DFT results

Within HSE, ZnTaNO2 in I4/mcm, tetragonal is found to have a calculated band gap of 1.3 eV.

Pt2Pd4In in C2/m, monoclinic was studied in WC, where its calculated band gap equals 0.0 eV.

The (110) facet of LaCuO3 in Pbcm, orthorhombic (film thickness 7.6 Å) was studied in HSE, where its calculated band gap equals 2.1 eV.

The (10-10) facet of ScPdP in P-62m, hexagonal (film thickness 17.0 Å) was studied in HSE, where its calculated band gap equals 0.0 eV.